DFT results

SnZnCu2S4 [I-4, No. 82]
functional: DD-r²SCANH with spin-orbit coupling
offset of the lowest direct gap above the band gap computed with DD-r²SCANH: 0.00 eV

Hf2PbO6 [P42/mnm, No. 136]
functional: DD-r²SCANH with spin-orbit coupling
offset of the lowest direct gap above the band gap computed with DD-r²SCANH: 0.00 eV

BeB12N2 [R-3m]
functional: DD-r²SCANH
offset of the lowest direct gap above the band gap computed with DD-r²SCANH: 0.01 eV

Be2TeSe [I-42d, No. 122]
functional: DD-r²SCANH with spin-orbit coupling
offset of the lowest direct gap above the band gap computed with DD-r²SCANH: 0.00 eV

Hf2GaBiO8 [P2, No. 3]
functional: DD-r²SCANH with spin-orbit coupling
offset of the lowest direct gap above the band gap computed with DD-r²SCANH: 0.00 eV